Within HSE06, a Vac_Pd[0] center (next to 8 Pd and 4 Pt) in RhPtPd6 in P4/mmm (32-atom cell) is found to have a D(E) averaged from about 0.4 eV below to about 0.4 eV above E_F of 1.135 states/eV per atom.